Calculated properties

When SrIr₂As₂ (I4/mmm, #139) is calculated with rev-vdW-DF2, the second-order elastic constant C33 is 107.2 GPa, the second-order elastic constant C44 is 0.84 GPa and the VRH Poisson's ratio is 0.409. When thallium(III) phosphate (I4̄, #82) is calculated with SG4, the second-order elastic constant C33 is 16.63 GPa, the second-order elastic constant C44 is 9.79 GPa, the VRH Poisson's ratio is 0.355, the vL (polycrystal) is 2.267 km s⁻¹, the transverse elastic wave velocity in the polycrystal is 1.074 km s⁻¹ and the Debye temperature ΘD from the average sound velocity is 137.7 K. We ran DFT (PBEsol) on YNi₂Si₂ (I4/mmm, #139) and found that its second-order elastic constant C33 is 240.8 GPa, its second-order elastic constant C44 is 89.39 GPa, its VRH Poisson's ratio is 0.281, its vL (polycrystal) is 6.466 km s⁻¹, its transverse elastic wave velocity in the polycrystal is 3.570 km s⁻¹ and its Debye temperature ΘD from the average sound velocity is 485.1 K. When Ga₂GeTe (I4̄2d, #122) is calculated with DFT (PBEsol), the second-order elastic constant C33 is 81.40 GPa, the second-order elastic constant C44 is 38.10 GPa, the VRH Poisson's ratio is 0.255, the vL (polycrystal) is 4.135 km s⁻¹, the transverse elastic wave velocity in the polycrystal is 2.372 km s⁻¹ and the Debye temperature ΘD from the average sound velocity is 263.9 K. We ran HSE06 hybrid DFT on BaCuZnGa2 (I-4m2) and found that its second-order elastic constant C33 is 67.22 GPa, its second-order elastic constant C44 is 30.35 GPa, its VRH Poisson's ratio is 0.276, its vL (polycrystal) is 3.758 km s⁻¹, its transverse elastic wave velocity in the polycrystal is 2.091 km s⁻¹ and its Debye temperature ΘD from the average sound velocity is 248.2 K. When potassium metaarsenate (R3̄, #148) is calculated with DFT (PBEsol), the second-order elastic constant C33 is 106.7 GPa, the second-order elastic constant C44 is 33.89 GPa, the VRH Poisson's ratio is 0.259, the vL (polycrystal) is 5.958 km s⁻¹, the transverse elastic wave velocity in the polycrystal is 3.400 km s⁻¹ and the Debye temperature ΘD from the average sound velocity is 474.9 K. When MgGeSe3 (R-3) is calculated with DFT (PBEsol), the second-order elastic constant C33 is 88.53 GPa, the second-order elastic constant C44 is 17.61 GPa, the VRH Poisson's ratio is 0.344, the vL (polycrystal) is 4.244 km s⁻¹, the transverse elastic wave velocity in the polycrystal is 2.071 km s⁻¹ and the Debye temperature ΘD from the average sound velocity is 246.3 K. We ran DFT (PBEsol) on BaFeCoP₂ (I4̄m2, #119) and found that its second-order elastic constant C33 is 137.8 GPa, its second-order elastic constant C44 is 60.23 GPa, its VRH Poisson's ratio is 0.228, its vL (polycrystal) is 5.620 km s⁻¹, its transverse elastic wave velocity in the polycrystal is 3.337 km s⁻¹ and its Debye temperature ΘD from the average sound velocity is 427.3 K. We ran DFT (PBEsol) on BaAu₃Ga (I4mm, #107) and found that its second-order elastic constant C33 is 100.3 GPa, its second-order elastic constant C44 is 7.00 GPa, its ħω_p (directional average) is 4.402 eV, its ħω_p,ab is 4.730 eV, its Drude plasma energy ħω_p along the c axis is 3.659 eV and its direction-averaged resistivity scaling figure of merit (ρ0λ) is 16.59 10⁻¹⁶ Ω m². We ran DFT (PBEsol) on Cd₃SnS₄ (P4/mmm, #123) and found that its second-order elastic constant C33 is 144.4 GPa, its second-order elastic constant C44 is 28.42 GPa, its VRH Poisson's ratio is 0.312, its vL (polycrystal) is 4.518 km s⁻¹, its transverse elastic wave velocity in the polycrystal is 2.363 km s⁻¹ and its Debye temperature ΘD from the average sound velocity is 286.8 K. When SrMg₂PtZn (I4mm, #107) is calculated with DFT (PBEsol), the second-order elastic constant C33 is 85.95 GPa, the second-order elastic constant C44 is 24.58 GPa, the ħω_p (directional average) is 5.038 eV, the ħω_p,ab is 4.955 eV, the Drude plasma energy ħω_p along the c axis is 5.200 eV and the direction-averaged resistivity scaling figure of merit (ρ0λ) is 14.04 10⁻¹⁶ Ω m². When ordered Ba₂Sb₀.₅P₀.₅ (P4/mmm, #123) is calculated with HSE06 hybrid DFT, the second-order elastic constant C33 is 56.34 GPa, the second-order elastic constant C44 is 8.64 GPa, the VRH Poisson's ratio is 0.299, the vL (polycrystal) is 3.112 km s⁻¹, the transverse elastic wave velocity in the polycrystal is 1.667 km s⁻¹ and the Debye temperature ΘD from the average sound velocity is 159.8 K. We ran DFT (PBEsol) on VSnO₂ (R3̄m, #166) and found that its second-order elastic constant C33 is 263.0 GPa, its second-order elastic constant C44 is 23.86 GPa and its max. atomic spin moment ms is 1.529 μ_B. We ran DFT (PBEsol) on Ba₂NiAgN (P4/mmm, #123) and found that its second-order elastic constant C33 is 202.7 GPa, its second-order elastic constant C44 is 21.26 GPa, its ħω_p (directional average) is 3.476 eV, its ħω_p,ab is 3.002 eV, its Drude plasma energy ħω_p along the c axis is 4.270 eV and its direction-averaged resistivity scaling figure of merit (ρ0λ) is 21.13 10⁻¹⁶ Ω m². When Hf₃S₃Se₂Te (P3m1, #156) is calculated with rVV10, the second-order elastic constant C33 is 42.26 GPa, the second-order elastic constant C44 is 10.24 GPa and the VRH Poisson's ratio is 0.242. When Hf₃CuAl₃Si₂ (P6̄2m, #189) is calculated with DFT (PBEsol), the second-order elastic constant C33 is 220.9 GPa, the second-order elastic constant C44 is 111.9 GPa, the VRH Poisson's ratio is 0.263, the vL (polycrystal) is 5.387 km s⁻¹, the transverse elastic wave velocity in the polycrystal is 3.054 km s⁻¹ and the Debye temperature ΘD from the average sound velocity is 401.9 K. When Ti₃MoC₄ (R3̄m, #166) is calculated with HSE06 hybrid DFT, the second-order elastic constant C33 is 581.6 GPa, the second-order elastic constant C44 is 224.6 GPa, the VRH Poisson's ratio is 0.204, the vL (polycrystal) is 10.02 km s⁻¹, the transverse elastic wave velocity in the polycrystal is 6.112 km s⁻¹ and the Debye temperature ΘD from the average sound velocity is 933.8 K. When Co₂TaSi₃ (P4̄m2, #115) is calculated with DFT (PBEsol), the second-order elastic constant C33 is 319.7 GPa, the second-order elastic constant C44 is 83.45 GPa, the VRH Poisson's ratio is 0.313, the vL (polycrystal) is 6.338 km s⁻¹, the transverse elastic wave velocity in the polycrystal is 3.305 km s⁻¹ and the Debye temperature ΘD from the average sound velocity is 459.7 K. We ran DFT (PBEsol) on ZnAl₂TiO₆ (R3, #146) and found that its second-order elastic constant C33 is 331.2 GPa, its second-order elastic constant C44 is 84.49 GPa, its highest Γ-point phonon frequency of the simulation cell is 702.2 cm-1, its VRH Poisson's ratio is 0.299, its vL (polycrystal) is 8.593 km s⁻¹ and its transverse elastic wave velocity in the polycrystal is 4.601 km s⁻¹. When zinc zirconate (R3̄, #148) is calculated with DFT (PBEsol), the second-order elastic constant C33 is 216.2 GPa, the second-order elastic constant C44 is 27.36 GPa, the VRH Poisson's ratio is 0.392, the vL (polycrystal) is 6.062 km s⁻¹, the transverse elastic wave velocity in the polycrystal is 2.557 km s⁻¹ and the Debye temperature ΘD from the average sound velocity is 381.3 K. We ran DFT (PBEsol) on CsK₂BiF₆ (R3, #146) and found that its second-order elastic constant C33 is 24.54 GPa, its second-order elastic constant C44 is 9.54 GPa, its VRH Poisson's ratio is 0.341, its vL (polycrystal) is 2.991 km s⁻¹, its transverse elastic wave velocity in the polycrystal is 1.471 km s⁻¹ and its Debye temperature ΘD from the average sound velocity is 176.0 K. When ordered Mg₀.₅Zn₁.₅Ni (P6/mmm, #191) is calculated with HSE06 hybrid DFT, the second-order elastic constant C33 is 213.8 GPa, the second-order elastic constant C44 is 48.43 GPa, the VRH Poisson's ratio is 0.302, the vL (polycrystal) is 5.033 km s⁻¹, the transverse elastic wave velocity in the polycrystal is 2.683 km s⁻¹ and the Debye temperature ΘD from the average sound velocity is 366.0 K. We ran DFT (PBEsol) on Ir2PtAl4 (R-3m) and found that its second-order elastic constant C33 is 292.9 GPa, its second-order elastic constant C44 is 85.46 GPa, its VRH Poisson's ratio is 0.292, its vL (polycrystal) is 5.358 km s⁻¹, its transverse elastic wave velocity in the polycrystal is 2.903 km s⁻¹ and its Debye temperature ΘD from the average sound velocity is 392.1 K. When SrPt₃Ga₂ (P6/mmm, #191) is calculated with DFT (PBEsol), the second-order elastic constant C33 is 284.7 GPa, the second-order elastic constant C44 is 61.00 GPa, the VRH Poisson's ratio is 0.289, the vL (polycrystal) is 4.372 km s⁻¹, the transverse elastic wave velocity in the polycrystal is 2.381 km s⁻¹ and the Debye temperature ΘD from the average sound velocity is 301.4 K. We ran DFT (PBEsol) on TiIrPt (P6₃/mmc, #194) and found that its second-order elastic constant C33 is 496.8 GPa, its second-order elastic constant C44 is 75.51 GPa, its ħω_p (directional average) is 4.042 eV, its ħω_p,ab is 3.675 eV, its Drude plasma energy ħω_p along the c axis is 4.689 eV and its direction-averaged resistivity scaling figure of merit (ρ0λ) is 13.05 10⁻¹⁶ Ω m². When BaMg4Sn2Si (P4/mmm) is calculated with DFT (PBEsol), the second-order elastic constant C33 is 84.52 GPa, the second-order elastic constant C44 is 32.80 GPa, the VRH Poisson's ratio is 0.226, the vL (polycrystal) is 4.641 km s⁻¹, the transverse elastic wave velocity in the polycrystal is 2.763 km s⁻¹ and the Debye temperature ΘD from the average sound velocity is 308.4 K. When CaIrRuSn₂ (I4̄m2, #119) is calculated with HSE06 hybrid DFT, the second-order elastic constant C33 is 163.1 GPa, the second-order elastic constant C44 is 22.84 GPa, the VRH Poisson's ratio is 0.337, the vL (polycrystal) is 4.173 km s⁻¹, the transverse elastic wave velocity in the polycrystal is 2.070 km s⁻¹ and the Debye temperature ΘD from the average sound velocity is 248.0 K. We ran r2SCAN meta-GGA on MoFe₃ (I4/mmm, #139) (remark: doubtful: it relaxed to a cell whose proportions differ from the given one's by over 8%) and found that its second-order elastic constant C33 is 288.8 GPa, its second-order elastic constant C44 is 23.36 GPa and its max. atomic spin moment ms is 2.528 μ_B. When B7AlN4P4 (P3m1) is calculated with DFT (PBEsol), the second-order elastic constant C33 is 578.3 GPa, the second-order elastic constant C44 is 123.1 GPa, the VRH Poisson's ratio is 0.224, the vL (polycrystal) is 11.07 km s⁻¹, the transverse elastic wave velocity in the polycrystal is 6.603 km s⁻¹ and the Debye temperature ΘD from the average sound velocity is 1033 K. We ran DFT (PBEsol) on Ti2MoAlC2 (P3m1) and found that its second-order elastic constant C33 is 323.4 GPa, its second-order elastic constant C44 is 149.0 GPa, its VRH Poisson's ratio is 0.202, its vL (polycrystal) is 8.278 km s⁻¹, its transverse elastic wave velocity in the polycrystal is 5.058 km s⁻¹ and its Debye temperature ΘD from the average sound velocity is 721.7 K. We ran DFT (PBEsol) on SrTaO₃ (P4/mbm, #127) and found that its second-order elastic constant C33 is 422.9 GPa, its second-order elastic constant C44 is 58.88 GPa, its VRH Poisson's ratio is 0.299, its vL (polycrystal) is 6.070 km s⁻¹, its transverse elastic wave velocity in the polycrystal is 3.251 km s⁻¹ and its Debye temperature ΘD from the average sound velocity is 460.2 K. We ran DFT (PBEsol) on V₃WGa₂C₂ (P3m1, #156) and found that its second-order elastic constant C33 is 324.6 GPa, its second-order elastic constant C44 is 156.4 GPa, its VRH Poisson's ratio is 0.236, its vL (polycrystal) is 6.563 km s⁻¹, its transverse elastic wave velocity in the polycrystal is 3.860 km s⁻¹ and its Debye temperature ΘD from the average sound velocity is 557.0 K.